Relaxed structures from a DFT study of Ga on Al's site at the Sb core of the 90° Shockley partial in AlSb (F-43m)

They can include metastable forms and reference structures, such as a clean host or a free molecule. Learned potentials proposed many of the starting structures, and made any amorphous part.

The defect in the dipole's cell (Al287GaSb288, charge -3, net moment 1 μB), relaxed in r2SCAN:
576
Lattice="21.3824 -21.4636 0.0156 23.9224 21.4636 -0.0279 0 0 17.4789" pbc="T T T"
Sb 22.244 -18.336 0.018
Al 24.74 -17.43 0.022
Sb 17.062 -14.751 0.01
Sb 24.632 -14.752 0.017
Al 19.589 -13.854 0.016
Al 27.119 -13.808 0.012
Sb 11.951 -11.19 0.017
Sb 19.56 -11.171 0.016
Sb 27.089 -11.147 0.012
Al 22.088 -10.278 0.016
Sb 22.127 -7.601 0.021
Sb 29.62 -7.609 0.014
Al 9.37 -6.669 0.018
Al 17.09 -6.695 0.01
Al 24.653 -6.695 0.018
Al 32.132 -6.741 0.025
Sb 32.164 -4.084 0.017
Sb 9.276 -3.988 0.023
Sb 17.223 -4.018 0.008
Sb 24.781 -4.022 0.026
Al 4.176 -3.119 0.016
Al 19.793 -3.13 0.018
Al 27.311 -3.106 0.016
Sb 20.165 -0.47 0.017
Sb 27.643 -0.445 0.019
Al 1.254 0.457 0.04
Al 22.698 0.453 0.018
Sb 23.028 3.121 0.017
Sb 30.651 3.073 0.003
Sb 38.576 3.074 -0.002
Sb 15.632 3.263 0.003
Al 33.268 3.896 0.014
Al 25.573 4.026 0.02
Al 41.09 4.029 -0.012
Al 18.126 4.079 0.014
Sb 33.314 6.619 0.001
Sb 18.203 6.733 0.009
Sb 25.689 6.707 0.012
Al 20.703 7.617 0.007
Al 28.229 7.594 0.016
Al 35.855 7.554 -0.013
Sb 13.209 10.268 -0.012
Sb 20.725 10.284 0.001
Sb 28.264 10.279 0.004
Al 15.724 11.115 0.006
Al 23.23 11.187 -0.003
Al 30.799 11.171 0.006
Sb 15.702 13.763 0.018
Sb 23.189 13.862 -0.012
Sb 30.77 13.86 -0.006
Al 25.698 14.761 -0.011
Sb 25.587 17.436 -0.019
Al 20.55 18.315 -0.024
Al 34.686 -3.311 0.108
Sb 3.801 -0.45 0.105
Al 8.662 0.436 0.07
Al 15.089 0.676 0.333
Sb 35.149 -0.692 0.475
Al 12.727 0.667 1.416
Sb 37.778 -0.646 1.928
Sb 13.32 -3.893 2.027
Al 13.259 -6.6 2.122
Sb 11.935 3.177 2.067
Al 7.063 4.085 2.149
Al 9.473 7.646 2.13
Sb 18.481 -18.325 2.192
Al 20.989 -17.422 2.203
Sb 20.868 -14.746 2.199
Sb 28.363 -14.717 2.179
Al 15.741 -13.898 2.195
Al 23.381 -13.851 2.2
Sb 15.744 -11.19 2.191
Sb 23.344 -11.176 2.198
Sb 30.825 -11.169 2.177
Al 18.285 -10.283 2.202
Al 25.854 -10.264 2.201
Al 33.343 -10.339 2.19
Al 10.691 -10.242 2.205
Sb 33.329 -7.697 2.198
Sb 18.33 -7.593 2.212
Sb 25.887 -7.594 2.202
Sb 10.706 -7.524 2.199
Al 35.841 -6.887 2.241
Al 20.876 -6.704 2.208
Al 28.402 -6.695 2.196
Sb 5.495 -3.993 2.209
Sb 21.01 -4.024 2.219
Sb 28.506 -4.024 2.203
Al 38.25 -3.269 2.15
Al 15.967 -3.069 2.172
Al 23.558 -3.114 2.211
Al 31.029 -3.138 2.211
Al 8.021 -3.039 2.248
Sb 31.265 -0.46 2.176
Sb 23.881 -0.445 2.226
Al 19.038 0.438 2.234
Al 26.442 0.463 2.21
Al 42.816 0.472 2.166
Sb 34.517 3.031 2.243
Sb 4.605 3.12 2.19
Sb 19.296 3.111 2.199
Sb 26.827 3.129 2.205
Al 37.162 3.877 2.168
Al 21.807 4.024 2.205
Al 29.417 3.986 2.206
Al 14.382 4.154 2.159
Sb 37.124 6.605 2.169
Sb 21.926 6.701 2.194
Sb 29.499 6.683 2.197
Sb 14.449 6.796 2.19
Al 32.06 7.545 2.202
Al 16.965 7.606 2.193
Al 24.443 7.61 2.195
Sb 16.975 10.259 2.194
Sb 24.483 10.291 2.186
Sb 32.089 10.262 2.187
Al 19.47 11.164 2.186
Al 27.005 11.193 2.186
Sb 19.43 13.829 2.177
Sb 26.979 13.876 2.179
Al 21.92 14.742 2.174
Al 29.504 14.786 2.182
Sb 21.807 17.412 2.162
Al 24.291 18.328 2.164
Sb 23.954 21.002 2.18
Sb 35.818 -4.258 2.294
Sb 16.542 -0.449 2.267
Al 5.112 0.464 2.265
Sb 7.713 -0.363 2.422
Al 33.784 0.432 2.431
Sb 12.77 -0.404 3.946
Al 38.916 0.425 4.195
Sb 14.503 -7.524 4.344
Al 12.164 -3.002 4.272
Sb 41.515 -0.459 4.281
Sb 15.549 3.113 4.325
Sb 38.549 3.093 4.337
Al 41.084 4.014 4.34
Al 10.734 4.127 4.277
Sb 10.719 6.782 4.302
Al 20.54 18.336 4.334
Sb 22.251 -18.332 4.388
Al 24.749 -17.428 4.391
Sb 17.058 -14.765 4.375
Sb 24.628 -14.756 4.385
Al 19.586 -13.865 4.382
Al 27.126 -13.853 4.38
Sb 11.955 -11.192 4.384
Sb 19.562 -11.183 4.381
Sb 27.08 -11.186 4.382
Al 22.088 -10.285 4.383
Al 29.584 -10.301 4.368
Al 14.481 -10.237 4.367
Sb 22.133 -7.608 4.386
Sb 29.581 -7.65 4.381
Al 32.095 -6.828 4.382
Al 17.067 -6.662 4.394
Al 24.655 -6.694 4.386
Al 9.452 -6.546 4.39
Sb 32.102 -4.195 4.391
Sb 39.472 -4.09 4.37
Sb 17.164 -3.973 4.407
Sb 24.786 -4.022 4.39
Sb 9.483 -3.812 4.397
Al 4.147 -3.13 4.383
Al 19.757 -3.112 4.401
Al 27.314 -3.111 4.393
Sb 3.782 -0.458 4.386
Sb 27.635 -0.447 4.403
Al 15.27 0.425 4.426
Al 30.197 0.397 4.45
Al 1.253 0.462 4.372
Al 22.677 0.455 4.431
Sb 23.035 3.123 4.39
Sb 30.659 3.074 4.413
Sb 8.24 3.261 4.367
Al 18.056 3.999 4.375
Al 25.579 4.033 4.387
Sb 33.317 6.626 4.411
Sb 18.172 6.671 4.374
Sb 25.701 6.718 4.378
Al 20.677 7.582 4.377
Al 28.241 7.613 4.374
Al 35.863 7.552 4.363
Al 13.214 7.65 4.372
Sb 13.207 10.294 4.376
Sb 20.711 10.255 4.368
Sb 28.29 10.307 4.367
Al 15.73 11.107 4.387
Al 23.216 11.17 4.371
Al 30.828 11.219 4.364
Sb 15.713 13.749 4.404
Sb 23.178 13.846 4.361
Sb 30.838 13.928 4.358
Al 18.179 14.708 4.364
Al 25.685 14.748 4.361
Sb 25.566 17.423 4.353
Al 34.577 -3.322 4.454
Sb 20.126 -0.45 4.48
Al 33.28 3.908 4.451
Al 8.829 0.672 4.706
Sb 34.248 -0.713 4.758
Al 11.185 0.66 5.792
Sb 11.91 3.174 6.444
Sb 15.764 -11.162 6.548
Sb 13.311 -3.892 6.547
Al 38.215 -3.175 6.539
Sb 31.54 -0.564 6.528
Sb 37.964 -0.496 6.459
Al 42.756 0.451 6.493
Al 14.403 4.045 6.522
Sb 14.433 6.712 6.541
Sb 37.181 6.681 6.546
Al 9.48 7.635 6.504
Sb 19.434 13.812 6.54
Sb 26.968 13.856 6.544
Al 21.917 14.751 6.54
Al 29.491 14.757 6.539
Sb 21.801 17.428 6.526
Al 24.29 18.341 6.534
Sb 23.95 21.018 6.526
Sb 18.451 -18.338 6.56
Al 20.969 -17.437 6.57
Sb 20.856 -14.758 6.571
Sb 28.361 -14.711 6.581
Al 15.783 -13.856 6.561
Al 23.371 -13.862 6.571
Sb 23.334 -11.185 6.571
Sb 30.83 -11.172 6.551
Al 18.302 -10.275 6.565
Al 25.844 -10.274 6.564
Al 33.34 -10.312 6.575
Al 10.693 -10.243 6.569
Sb 33.329 -7.668 6.581
Sb 18.346 -7.593 6.562
Sb 25.874 -7.605 6.573
Sb 10.705 -7.527 6.571
Al 35.841 -6.844 6.593
Al 20.888 -6.706 6.57
Al 28.39 -6.716 6.57
Al 13.255 -6.601 6.551
Sb 35.806 -4.204 6.618
Sb 28.483 -4.054 6.58
Sb 5.469 -4.029 6.557
Sb 21.024 -4.031 6.57
Al 30.988 -3.156 6.565
Al 7.981 -3.064 6.562
Al 23.571 -3.119 6.577
Al 15.924 -3.038 6.616
Sb 23.919 -0.455 6.591
Al 4.897 0.454 6.61
Al 26.449 0.468 6.587
Sb 4.599 3.131 6.566
Sb 19.267 3.105 6.569
Sb 26.818 3.137 6.576
Sb 34.716 3.051 6.62
Al 21.793 4.01 6.57
Al 29.392 4.019 6.573
Al 37.252 3.983 6.558
Al 7.066 4.093 6.579
Sb 21.919 6.691 6.564
Sb 29.489 6.708 6.565
Al 16.946 7.567 6.557
Al 24.44 7.597 6.563
Al 32.041 7.589 6.569
Sb 16.973 10.222 6.562
Sb 24.478 10.278 6.555
Sb 32.081 10.292 6.555
Al 19.466 11.146 6.551
Al 27.001 11.175 6.553
Sb 7.384 -0.442 6.66
Al 18.823 0.447 6.652
Sb 16.21 -0.366 6.789
Al 35.46 0.441 6.761
Sb 11.152 -0.429 8.305
Al 11.793 -3.029 8.632
Al 10.746 4.112 8.642
Al 14.491 -10.269 8.738
Al 29.597 -10.273 8.736
Sb 14.537 -7.573 8.713
Sb 39.469 -4.106 8.708
Sb 17.226 -4.016 8.749
Sb 41.63 -0.466 8.719
Al 30.256 0.412 8.685
Al 39.086 0.401 8.68
Sb 8.303 3.126 8.732
Sb 30.667 3.088 8.738
Sb 38.568 3.068 8.736
Sb 15.632 3.264 8.743
Al 41.083 4.021 8.73
Sb 33.315 6.639 8.738
Sb 10.71 6.765 8.687
Al 13.215 7.618 8.724
Al 20.703 7.619 8.747
Al 35.862 7.559 8.732
Sb 13.207 10.268 8.734
Sb 20.725 10.286 8.742
Sb 28.265 10.277 8.744
Al 15.726 11.098 8.741
Al 23.229 11.19 8.737
Al 30.799 11.172 8.747
Sb 15.708 13.742 8.748
Sb 23.187 13.864 8.727
Sb 30.77 13.86 8.734
Al 18.178 14.696 8.718
Al 25.697 14.762 8.728
Sb 25.584 17.438 8.718
Al 20.54 18.321 8.715
Sb 22.24 -18.337 8.757
Al 24.737 -17.432 8.761
Sb 17.06 -14.756 8.752
Sb 24.63 -14.754 8.757
Al 19.587 -13.857 8.758
Al 27.117 -13.811 8.752
Sb 11.954 -11.185 8.758
Sb 19.559 -11.173 8.756
Sb 27.086 -11.15 8.752
Al 22.087 -10.279 8.758
Sb 22.127 -7.601 8.762
Sb 29.614 -7.613 8.753
Al 32.126 -6.75 8.768
Al 9.37 -6.67 8.759
Al 17.093 -6.694 8.751
Al 24.654 -6.695 8.762
Sb 32.16 -4.095 8.763
Sb 9.277 -3.989 8.763
Sb 24.783 -4.02 8.77
Al 34.676 -3.294 8.836
Al 4.174 -3.118 8.754
Al 19.797 -3.129 8.762
Al 27.315 -3.107 8.765
Sb 3.791 -0.45 8.838
Sb 20.171 -0.468 8.762
Sb 27.672 -0.445 8.755
Al 8.662 0.436 8.809
Al 1.239 0.454 8.769
Al 22.708 0.451 8.768
Sb 23.03 3.121 8.758
Al 33.28 3.924 8.761
Al 25.574 4.025 8.764
Al 18.126 4.079 8.755
Sb 18.202 6.733 8.75
Sb 25.69 6.706 8.753
Al 28.231 7.591 8.757
Sb 35.119 -0.677 9.134
Al 15.089 0.676 9.073
Al 12.727 0.668 10.155
Sb 13.32 -3.893 10.767
Sb 37.774 -0.635 10.762
Sb 11.935 3.177 10.807
Sb 18.475 -18.328 10.935
Al 20.984 -17.423 10.942
Sb 20.867 -14.747 10.94
Sb 28.362 -14.716 10.919
Al 15.74 -13.9 10.937
Al 23.38 -13.851 10.94
Sb 15.746 -11.192 10.932
Sb 23.346 -11.175 10.939
Sb 30.823 -11.167 10.918
Al 18.285 -10.283 10.943
Al 25.855 -10.262 10.942
Al 33.338 -10.33 10.935
Al 10.692 -10.242 10.948
Sb 33.323 -7.688 10.948
Sb 25.892 -7.592 10.944
Sb 10.706 -7.524 10.94
Al 28.407 -6.691 10.94
Al 13.259 -6.6 10.862
Sb 5.494 -3.993 10.947
Sb 28.516 -4.021 10.949
Al 38.228 -3.263 10.905
Al 15.967 -3.069 10.912
Al 42.808 0.467 10.906
Sb 4.604 3.12 10.928
Sb 19.296 3.113 10.94
Sb 26.834 3.126 10.945
Al 37.16 3.866 10.916
Al 21.807 4.025 10.945
Al 7.062 4.085 10.889
Al 14.381 4.155 10.899
Sb 37.126 6.598 10.912
Sb 21.926 6.702 10.933
Sb 29.503 6.678 10.937
Sb 14.449 6.796 10.931
Al 32.062 7.548 10.947
Al 9.471 7.647 10.87
Al 16.965 7.607 10.935
Al 24.443 7.611 10.935
Sb 16.975 10.259 10.937
Sb 24.482 10.291 10.925
Sb 32.089 10.263 10.928
Al 19.468 11.168 10.925
Al 27.005 11.193 10.925
Sb 19.425 13.834 10.916
Sb 26.978 13.876 10.917
Al 21.917 14.745 10.913
Al 29.503 14.786 10.921
Sb 21.801 17.415 10.9
Al 24.287 18.33 10.902
Sb 23.948 21.003 10.914
Sb 18.332 -7.592 10.952
Al 35.844 -6.907 10.96
Al 20.879 -6.702 10.95
Sb 35.812 -4.293 10.999
Sb 21.017 -4.023 10.962
Al 23.568 -3.112 10.959
Al 31.042 -3.142 10.967
Al 8.019 -3.038 10.987
Sb 31.292 -0.468 10.963
Sb 16.541 -0.449 11.006
Sb 23.907 -0.445 10.972
Al 19.037 0.439 10.974
Al 5.107 0.464 10.999
Al 26.482 0.455 10.966
Sb 34.512 3.041 10.973
Al 29.424 3.979 10.952
Al 33.793 0.435 11.099
Sb 7.709 -0.363 11.16
Sb 12.768 -0.404 12.685
Al 12.162 -3.002 13.011
Sb 35.104 -0.689 13.047
Al 38.959 0.392 12.974
Al 10.734 4.128 13.017
Sb 10.719 6.784 13.042
Sb 22.252 -18.33 13.126
Al 24.75 -17.424 13.13
Sb 17.058 -14.77 13.116
Sb 24.633 -14.751 13.124
Al 19.585 -13.865 13.122
Al 27.131 -13.843 13.12
Sb 11.956 -11.196 13.125
Sb 19.564 -11.183 13.122
Sb 27.091 -11.173 13.122
Al 22.09 -10.283 13.124
Al 29.595 -10.278 13.109
Al 14.48 -10.239 13.106
Sb 22.139 -7.606 13.127
Sb 29.608 -7.621 13.124
Sb 14.503 -7.525 13.084
Al 32.117 -6.758 13.132
Al 17.067 -6.662 13.133
Al 24.662 -6.69 13.129
Al 9.451 -6.546 13.129
Sb 39.471 -4.083 13.116
Sb 17.164 -3.973 13.146
Sb 24.804 -4.018 13.135
Sb 9.481 -3.811 13.136
Al 4.146 -3.129 13.121
Al 19.757 -3.112 13.139
Al 27.337 -3.103 13.146
Sb 3.783 -0.457 13.122
Sb 41.56 -0.454 13.054
Al 1.255 0.463 13.106
Sb 15.549 3.113 13.063
Sb 23.037 3.123 13.128
Sb 38.545 3.068 13.084
Sb 8.239 3.262 13.106
Al 18.055 4.002 13.115
Al 25.582 4.031 13.126
Al 41.071 4.007 13.083
Sb 18.171 6.674 13.116
Sb 25.702 6.717 13.116
Al 35.864 7.546 13.105
Al 20.676 7.583 13.115
Al 28.243 7.612 13.113
Al 13.215 7.654 13.111
Sb 13.208 10.298 13.115
Sb 20.711 10.256 13.105
Sb 28.29 10.306 13.105
Al 15.73 11.118 13.128
Al 23.215 11.171 13.109
Al 30.828 11.218 13.105
Sb 15.711 13.759 13.142
Sb 23.177 13.847 13.098
Sb 30.838 13.928 13.098
Al 18.178 14.717 13.106
Al 25.684 14.749 13.099
Sb 25.565 17.424 13.089
Al 20.543 18.341 13.078
Sb 32.143 -4.111 13.168
Al 34.637 -3.267 13.156
Sb 20.127 -0.449 13.217
Sb 27.695 -0.444 13.16
Al 15.269 0.425 13.164
Al 22.68 0.455 13.165
Sb 30.666 3.072 13.16
Al 33.281 3.903 13.194
Sb 33.319 6.623 13.152
Al 30.284 0.385 13.281
Al 8.826 0.673 13.444
Al 11.184 0.66 14.531
Sb 37.939 -0.478 15.242
Al 42.803 0.458 15.24
Sb 11.909 3.174 15.183
Al 9.481 7.64 15.242
Sb 18.456 -18.335 15.301
Al 20.972 -17.433 15.309
Sb 20.861 -14.753 15.31
Sb 28.363 -14.707 15.319
Al 15.772 -13.867 15.298
Al 23.376 -13.855 15.311
Sb 15.759 -11.17 15.287
Sb 23.343 -11.177 15.311
Sb 30.834 -11.166 15.289
Al 18.298 -10.279 15.303
Al 25.853 -10.261 15.304
Al 33.342 -10.3 15.312
Al 10.692 -10.245 15.307
Sb 33.335 -7.655 15.318
Sb 18.344 -7.596 15.301
Sb 25.893 -7.59 15.313
Sb 10.704 -7.528 15.31
Al 35.844 -6.821 15.334
Al 20.887 -6.707 15.308
Al 28.412 -6.686 15.311
Al 13.254 -6.602 15.29
Sb 35.815 -4.181 15.35
Sb 5.468 -4.029 15.295
Sb 21.023 -4.032 15.307
Sb 28.533 -4.021 15.327
Sb 13.309 -3.892 15.285
Al 7.98 -3.063 15.301
Al 23.571 -3.119 15.313
Ga 31.02 -3.053 15.329
Al 38.228 -3.149 15.286
Sb 23.918 -0.455 15.324
Al 4.897 0.455 15.348
Al 26.45 0.465 15.316
Sb 4.599 3.132 15.304
Sb 19.267 3.105 15.307
Sb 26.82 3.135 15.314
Al 37.233 3.946 15.293
Al 14.403 4.045 15.261
Al 21.793 4.01 15.307
Al 29.394 4.02 15.316
Al 7.067 4.095 15.317
Sb 14.434 6.712 15.279
Sb 21.919 6.692 15.301
Sb 29.489 6.709 15.305
Sb 37.172 6.654 15.287
Al 16.944 7.574 15.299
Al 24.44 7.597 15.3
Al 32.044 7.582 15.311
Sb 16.97 10.231 15.305
Sb 24.478 10.278 15.292
Sb 32.082 10.287 15.296
Al 19.467 11.145 15.29
Al 27.001 11.175 15.291
Sb 19.436 13.809 15.277
Sb 26.967 13.856 15.282
Al 21.919 14.749 15.281
Al 29.49 14.758 15.278
Sb 21.807 17.424 15.264
Al 24.295 18.339 15.275
Sb 23.982 21.018 15.274
Al 15.922 -3.038 15.354
Sb 31.693 -0.504 15.361
Sb 7.383 -0.442 15.399
Al 35.293 0.339 15.448
Al 18.82 0.447 15.386
Sb 34.692 2.999 15.356
Sb 16.208 -0.366 15.526
Sb 11.151 -0.428 17.044
Sb 39.482 -4.119 17.439
Al 11.793 -3.029 17.371
Al 30.217 0.39 17.366
Al 39.147 0.422 17.393
Al 10.746 4.112 17.38
Sb 10.711 6.766 17.425
Al 14.488 -10.273 17.476
Al 29.601 -10.268 17.474
Sb 14.535 -7.575 17.451
Sb 41.667 -0.469 17.454
Sb 8.303 3.126 17.47
Al 13.217 7.617 17.461
Al 18.183 14.687 17.457
